| Crystal | Symmetry | Functional | Remark | Mixing energy relative to TiSe and CrSe in the P63/mmc structure [meV atom⁻¹] |
|---|---|---|---|---|
| TiCr5Se6 | P-31m | LDA | doubtful: it includes the strain energy of another functional's geometry | 20.32 |